Calculated properties

Compound, Space group, System, Functional, Defect formation energy [eV]
rhombohedral AlGa₆N₃P₄, R3m, "neutral N-on-P antisite defect (N(P)) (site 2 of 4), 56-atom cell, μi = μi(pure element)", r2SCAN+D4, -0.14